Relaxed structures from a DFT study of CH3O adsorbed on Al/Ru-terminated RuAl(110)

They can include metastable forms and reference structures, such as a clean host or a free molecule. Learned potentials proposed many of the starting structures, and made any amorphous part.

A slab (Al32CH3ORu32), relaxed in rev-vdW-DF2 with the first 32 atoms held:
69
Lattice="10.3674 0 0 -3.4558 9.7744 0 0 0 22.5" pbc="T T F"
Ru 0.864 1.222 6
Al 3.456 1.222 6
Ru 6.048 1.222 6
Al 8.639 1.222 6
Al 0 3.665 6
Ru 2.592 3.665 6
Al 5.184 3.665 6
Ru 7.776 3.665 6
Ru -0.864 6.109 6
Al 1.728 6.109 6
Ru 4.32 6.109 6
Al 6.912 6.109 6
Al -1.728 8.553 6
Ru 0.864 8.553 6
Al 3.456 8.553 6
Ru 6.048 8.553 6
Al 0 0 8.116
Ru 2.592 0 8.116
Al 5.184 0 8.116
Ru 7.776 0 8.116
Ru -0.864 2.444 8.116
Al 1.728 2.444 8.116
Ru 4.32 2.444 8.116
Al 6.912 2.444 8.116
Al -1.728 4.887 8.116
Ru 0.864 4.887 8.116
Al 3.456 4.887 8.116
Ru 6.048 4.887 8.116
Ru -2.592 7.331 8.116
Al 0 7.331 8.116
Ru 2.592 7.331 8.116
Al 5.184 7.331 8.116
Ru 0.877 1.208 10.217
Al 3.474 1.228 10.197
Ru 6.062 1.211 10.214
Al 8.648 1.225 10.217
Al -0.01 3.633 10.189
Al 5.184 3.646 10.197
Ru 7.768 3.672 10.203
Ru -0.844 6.095 10.23
Al 1.755 6.129 10.189
Ru 4.337 6.102 10.217
Al 6.927 6.124 10.214
Al -1.737 8.533 10.214
Al 3.456 8.544 10.217
Ru 0.855 8.558 10.203
Ru 6.041 8.557 10.219
Ru 2.584 3.671 10.258
Ru 0.748 4.97 12.223
Ru 2.572 0.043 12.277
Ru 4.367 2.41 12.281
Al 6.92 2.445 12.32
Ru -0.857 2.456 12.31
Ru 6 4.891 12.277
Ru 2.583 7.32 12.309
Ru 7.764 7.339 12.329
Al 1.729 9.766 12.32
Ru 4.322 9.773 12.313
Al -0.004 0.01 12.359
Al 1.699 2.483 12.387
Al 3.408 4.9 12.387
Al 8.562 4.884 12.35
Al 5.173 7.331 12.36
Al -0.023 7.405 12.35
O 2.81 3.509 13.644
C 2.927 3.426 15.089
H 2.893 2.369 15.387
H 3.886 3.867 15.393
H 2.092 3.977 15.545

A slab (Al32CH3ORu32), relaxed in rev-vdW-DF2 with the first 32 atoms held:
69
Lattice="10.3674 0 0 -3.4558 9.7744 0 0 0 22.5" pbc="T T F"
Ru 0.864 1.222 6
Al 3.456 1.222 6
Ru 6.048 1.222 6
Al 8.639 1.222 6
Al 0 3.665 6
Ru 2.592 3.665 6
Al 5.184 3.665 6
Ru 7.776 3.665 6
Ru -0.864 6.109 6
Al 1.728 6.109 6
Ru 4.32 6.109 6
Al 6.912 6.109 6
Al -1.728 8.553 6
Ru 0.864 8.553 6
Al 3.456 8.553 6
Ru 6.048 8.553 6
Al 0 0 8.116
Ru 2.592 0 8.116
Al 5.184 0 8.116
Ru 7.776 0 8.116
Ru -0.864 2.444 8.116
Al 1.728 2.444 8.116
Ru 4.32 2.444 8.116
Al 6.912 2.444 8.116
Al -1.728 4.887 8.116
Ru 0.864 4.887 8.116
Al 3.456 4.887 8.116
Ru 6.048 4.887 8.116
Ru -2.592 7.331 8.116
Al 0 7.331 8.116
Ru 2.592 7.331 8.116
Al 5.184 7.331 8.116
Ru 0.859 1.231 10.203
Al 3.443 1.231 10.215
Ru 6.041 1.211 10.239
Al 8.63 1.209 10.207
Al -0.005 3.669 10.215
Ru 2.582 3.667 10.203
Al 5.186 3.666 10.199
Ru 7.776 3.662 10.213
Ru -0.861 6.11 10.213
Al 1.737 6.122 10.207
Ru 4.325 6.11 10.207
Al 6.921 6.103 10.209
Al 3.462 8.548 10.222
Ru 6.049 8.548 10.207
Al -1.728 8.55 10.199
Ru 0.872 8.562 10.238
Ru 2.5 0.003 12.3
Al 4.996 0.133 12.348
Al 6.905 2.425 12.334
Ru 9.495 2.413 12.291
Al 1.705 2.46 12.347
Ru 4.287 2.529 12.3
Ru 0.891 4.905 12.291
Al 3.466 4.933 12.331
Ru 6.067 4.856 12.3
Ru -2.556 7.323 12.301
Al 0.016 7.343 12.334
Ru 2.656 7.319 12.342
Al 5.261 7.276 12.301
Ru 4.352 9.717 12.342
Al 6.872 9.75 12.331
Al -1.699 4.867 12.359
O 2.644 9.126 13.612
C 2.657 9.115 15.053
H 6.215 0.373 15.417
H 3.51 8.509 15.389
H 1.715 8.677 15.415

A slab (Al32CH3ORu32), relaxed in rev-vdW-DF2 with the first 32 atoms held:
69
Lattice="10.3674 0 0 -3.4558 9.7744 0 0 0 22.5" pbc="T T F"
Ru 0.864 1.222 6
Al 3.456 1.222 6
Ru 6.048 1.222 6
Al 8.639 1.222 6
Al 0 3.665 6
Ru 2.592 3.665 6
Al 5.184 3.665 6
Ru 7.776 3.665 6
Ru -0.864 6.109 6
Al 1.728 6.109 6
Ru 4.32 6.109 6
Al 6.912 6.109 6
Al -1.728 8.553 6
Ru 0.864 8.553 6
Al 3.456 8.553 6
Ru 6.048 8.553 6
Al 0 0 8.116
Ru 2.592 0 8.116
Al 5.184 0 8.116
Ru 7.776 0 8.116
Ru -0.864 2.444 8.116
Al 1.728 2.444 8.116
Ru 4.32 2.444 8.116
Al 6.912 2.444 8.116
Al -1.728 4.887 8.116
Ru 0.864 4.887 8.116
Al 3.456 4.887 8.116
Ru 6.048 4.887 8.116
Ru -2.592 7.331 8.116
Al 0 7.331 8.116
Ru 2.592 7.331 8.116
Al 5.184 7.331 8.116
Ru 0.871 1.232 10.238
Al 3.469 1.212 10.215
Ru 6.053 1.213 10.203
Al 8.649 1.234 10.206
Al -0.006 3.669 10.222
Ru 2.584 3.655 10.238
Al 5.184 3.668 10.199
Ru 7.775 3.67 10.207
Ru -0.869 6.108 10.207
Al 1.719 6.096 10.207
Ru 4.316 6.108 10.213
Al 6.902 6.116 10.209
Al 3.46 8.549 10.216
Al -1.73 8.552 10.199
Ru 0.874 8.551 10.203
Ru 6.047 8.556 10.213
Al 0.007 0.018 12.333
Ru 7.784 0.033 12.291
Al 1.915 2.311 12.348
Ru 4.41 2.44 12.3
Al 6.949 2.47 12.331
Ru 9.47 2.501 12.343
Ru 0.799 4.899 12.343
Al 3.441 4.874 12.334
Ru 6.012 4.897 12.301
Al 8.562 4.942 12.302
Al -0.012 7.286 12.331
Ru 2.564 7.312 12.291
Ru 7.755 7.361 12.301
Ru -0.831 9.69 12.3
Al 1.752 9.758 12.347
Al 5.153 7.353 12.359
O 0.812 3.09 13.612
C 0.802 3.093 15.053
H 0.701 2.058 15.412
H 1.746 3.528 15.416
H -0.049 3.698 15.396

A slab (Al32CH3ORu32), relaxed in rev-vdW-DF2 with the first 32 atoms held:
69
Lattice="10.3674 0 0 -3.4558 9.7744 0 0 0 22.5" pbc="T T F"
Ru 0.864 1.222 6
Al 3.456 1.222 6
Ru 6.048 1.222 6
Al 8.639 1.222 6
Al 0 3.665 6
Ru 2.592 3.665 6
Al 5.184 3.665 6
Ru 7.776 3.665 6
Ru -0.864 6.109 6
Al 1.728 6.109 6
Ru 4.32 6.109 6
Al 6.912 6.109 6
Al -1.728 8.553 6
Ru 0.864 8.553 6
Al 3.456 8.553 6
Ru 6.048 8.553 6
Al 0 0 8.116
Ru 2.592 0 8.116
Al 5.184 0 8.116
Ru 7.776 0 8.116
Ru -0.864 2.444 8.116
Al 1.728 2.444 8.116
Ru 4.32 2.444 8.116
Al 6.912 2.444 8.116
Al -1.728 4.887 8.116
Ru 0.864 4.887 8.116
Al 3.456 4.887 8.116
Ru 6.048 4.887 8.116
Ru -2.592 7.331 8.116
Al 0 7.331 8.116
Ru 2.592 7.331 8.116
Al 5.184 7.331 8.116
Ru 0.873 1.217 10.203
Al 3.464 1.241 10.214
Ru 6.054 1.217 10.219
Al 8.64 1.23 10.217
Al -0.027 3.646 10.189
Ru 2.572 3.68 10.229
Al 5.168 3.651 10.214
Ru 7.758 3.672 10.217
Al 1.738 6.141 10.189
Ru 4.327 6.103 10.203
Al 6.911 6.128 10.197
Al -1.746 8.546 10.198
Al 3.448 8.55 10.217
Ru 0.852 8.566 10.217
Ru 6.033 8.563 10.214
Ru -0.857 6.104 10.257
Ru 0.98 4.805 12.224
Al -0.001 0.008 12.32
Ru 7.773 0.002 12.313
Al 1.75 2.371 12.35
Ru 4.331 2.435 12.329
Ru -0.855 2.454 12.309
Al 3.532 4.89 12.35
Ru 6.095 4.883 12.277
Ru 2.585 7.319 12.309
Al 5.175 7.329 12.32
Ru 7.728 7.364 12.282
Ru -0.844 9.732 12.277
Al 6.923 2.443 12.36
Al -1.681 4.874 12.386
Al 0.028 7.292 12.386
Al 1.732 9.764 12.36
O -1.081 6.263 13.643
C -1.196 6.342 15.089
H 8.21 5.905 15.391
H -1.156 7.397 15.39
H -0.365 5.784 15.541
